r²SCAN run on ordered CdAl0.5In1.5O4 in R-3m, #166 finished: Hill shear modulus = 54.24 GPa, Hill-averaged Young's modulus = 145.6 GPa, formation energy referenced to the Fd-3m phases of CdIn2O4 and CdAl2O4 = 29.54 meV per atom, ν_H = 0.342, aggregate compressional wave velocity V_P = 5.843 km/s, speed of sound (shear waves, polycrystal) = 2.864 km/s
HSE12 run on CsCl-type RuTi finished: average DOS within approximately ±0.4 eV of the Fermi level = 0.133 states/eV per atom
r2SCAN+SOC run on Pt5AgZn6 in Cmmm, (010) surface, 12.0 Å film finished: average DOS within approximately ±0.2 eV of the Fermi level = 0.343 states/eV per atom
optB88-vdW run on Al2As3Ga (010) in Pmn21, #31, 12.1 Å film (remark: doubtful: it includes the strain energy of another functional's geometry) finished: surface formation energy = 0.88 J m⁻²
PBEsol run on I6In2KY in R3, #146, neutral V_In (site 2 of 2), 30-atom cell, from the pure elements finished: formation energy E_f = 0.87 eV
HISS+SOC run on BaO3Pd (100) in C2/m, #12, 9.7 Å film finished: ionization potential (IP) = 5.66 eV
HSE06 run on potassium astatide (110) in Fm-3m, #225, 12.7 Å film finished: electron affinity (EA) = 2.09 eV
r²SCAN run on ordered Mg0.5Cd0.5S0.5Te0.25Se0.25 in Pm, #6 finished: m_h* (harmonic average over directions) = 0.525 m0, Hill shear modulus = 16.26 GPa, Hill-averaged Young's modulus = 44.15 GPa, formation energy referenced to the Pmc21 phases of MgCdSSe and MgCdSTe = 8.829 meV per atom, ν_H = 0.357, aggregate compressional wave velocity V_P = 4.204 km/s
r2SCAN+D4 run on CaMg2LaAg4 in R-3m, neutral Ag vacancy (14-fold site), 32-atom cell finished: average DOS within approximately ±0.4 eV of the Fermi level = 0.556 states/eV per atom
PET-MAD-S 1.6 (machine-learned potential) run on Br3ClFrK2Rb in Pm, #6 finished: speed of sound (shear waves, polycrystal) = 1.474 km/s, elastic-constant Debye temperature T_D = 142.5 K
HSE06 run on AgAuInPd in I-4m2, #119 (remark: doubtful: it includes the strain energy of another functional's geometry) finished: formation enthalpy = -0.35 eV per atom
PET-OMAD-S (machine-learned potential) run on CuLu3MgRh3Zn in Pm, #6 finished: Hill shear modulus = 34.78 GPa, Hill-averaged Young's modulus = 94.11 GPa, Γ-point frequency of the computational cell's topmost phonon branch = 291.0 cm⁻¹, formation energy referenced to the Amm2 phases of MgLu3Rh3Zn2 and MgLu3Rh3Cu2 = -2.905 meV per atom, ν_H = 0.353, aggregate compressional wave velocity V_P = 3.862 km/s
PBEsol run on Ca3Cu4Ga4 in I-43m, #217 finished: average volume per atom = 18.6 Å3/atom
LDA run on Pb7S3Se4 (100) in C2/m, #12, 8.6 Å film finished: theoretical band gap = 0.46 eV
r²SCAN run on BaSrAu2AsP in C2221 finished: average DOS within approximately ±0.4 eV of the Fermi level = 0.192 states/eV per atom, formation energy referenced to the I-4m2 phases of BaSrAu2P2 and BaSrAu2As2 = 2.109 meV per atom
PBEsol run on manganese ditelluride in Pa-3, #205 finished: magnetic moment = 0.36 μ_B/atom
rev-vdW-DF2 run on AlInScY (110) in F-43m, #216, 7.5 Å film finished: work function φ = 4.09 eV
r2SCAN+SOC run on SbSc5Te4 in I4/m, #87 finished: average DOS within approximately ±0.4 eV of the Fermi level = 0.700 states/eV per atom
r²SCAN run on CaLaPt4Sn2 in P-6m2, #187, Sb_Sn, 1 in 8 finished: average DOS within approximately ±0.4 eV of the Fermi level = 0.471 states/eV per atom
PBEsol run on AuCa4Pt, (101) thin film, about 12 Å thick ({111} on the underlying cubic axes), with Mg for the outermost Ca finished: ⟨d_NN⟩ = 2.909 angstrom, out-of-plane distance between the outermost atoms = 9.202 angstrom, substituent–host nearest-neighbor distance in the film = 2.794 angstrom
HSE06 run on CoNi2Zn (11-20) in R-3m, #166, 7.5 Å film (remark: doubtful: the run may have ended in a false, metastable or unconverged electronic or spin state) finished: work function φ = 4.13 eV
PBEsol run on NaCl-type yttrium phosphide, neutral H_i, 32-atom cell, Y-rich finished: formation energy E_f = 0.41 eV
MACE-MPA-0 (machine-learned potential) run on rhombohedral BaBiO3 in R-3, (11-20) surface, 9.3 Å film finished: surface formation energy = 0.53 J m⁻²
PBEsol run on Al4Ir2RhTi (11-20) in R-3m, #166, 6.4 Å film (remark: not the ground state) finished: magnetic moment = 0.00 μ_B/atom